DFT results

We ran r²SCAN on Fe5Co3 in Immm and found that its color coordinate L* is 77, its CIELAB a* is 2, its CIELAB yellow-blue coordinate b* is 1 and its CIELAB chroma C* is 2.

When Y3CBr5 in P-1 is calculated with r²SCAN+rVV10, the calculated direct gap E_g^dir is 0.61 eV.

When La6Zn2Ga in Fmmm is calculated with r²SCAN, the Ga NQCC (absolute value) is 2.48 MHz and the max. NQR freq. (Ga) is 1.24 MHz.

When alluaudite-type AgCo3(HPO4)2(PO4) is calculated with HSE06, the max abs(m) in Co atomic spheres is 2.68 Bohr magnetons.

We ran r²SCAN on Cu1 La1 P2 Rh1 in #119 and found that its ratio of absorption cross-section to particle volume for a small sphere suspended in water at wavelengths of 400 to 700 nm is 17 μm²/μm³ and its ratio of absorption cross-section to particle volume for a small sphere suspended in water at wavelengths of 700 to 1350 nm is 5.1 μm²/μm³.

When NiCu5Ge2 in Pbam is calculated with r²SCAN, the first-neighbor distance r(Ni–Ge) is 2.49 Å and the nearest-neighbour spacing d(Cu–Cu) is 2.54 Å.

When Au4 Sb2 Sr3 in #12 is calculated with r²SCAN+rVV10, the Drude plasma energy ħΩ_p is 3.30 eV, the rms band velocity at the Fermi level is 6.89 ×10⁵ m/s, the ρλ is 33.1 ×10⁻¹⁶ Ω m², the smallest principal plasma frequency is 0.63 eV, the ω_p,max is 4.26 eV and the resistivity–mean free path product along the best axis is 20.9 ×10⁻¹⁶ Ω m².

We ran r²SCAN on LaAgIn2 in I4/mmm and found that its imaginary part of the dielectric constant due to interband transitions at 3 eV is 7.9 and its imaginary part of the dielectric constant due to interband transitions at 5 eV is 6.6.

We ran r²SCAN on B4 Rh8 Zn5 in #65 and found that its C11 is 345 GPa, its C12 is 162 GPa, its C13 is 142 GPa, its C22 is 308 GPa, its C23 is 146 GPa and its C33 is 413 GPa.

We ran r²SCAN+rVV10 on Cl6 Fr1 Pa1 in #166 and found that its average Bader charge of Fr is 0.93 e, its average Bader charge of Pa is 2.66 e and its average Bader charge of Cl is -0.60 e.

We ran r²SCAN on Sn4 Y1 in #74 and found that its Re ε_r at 633 nm wavelength is -23 and its optical dielectric constant (imaginary part, 633 nm) is 25.

When ordered BaIn0.5Al0.5 in #44 is calculated with r²SCAN, the first-neighbor distance r(In–Al) is 2.72 Å and the nearest-neighbour spacing d(Ba–Ba) is 3.53 Å.